We ran OFR2 on chalcopyrite copper aluminium disulphide and found that its bulk modulus is 90 GPa. Experimentally, CuAlS2 (I-42d) has a bulk modulus of 99 GPa (chalcopyrite).